Calculated properties

* adjacent Co_W–O_Se complex in free-standing monolayer 2H-WSe<sub>2</sub>: rev-vdW-DF2 favoured charge state q for E<sub>F</sub> in the middle of the gap 0.00 e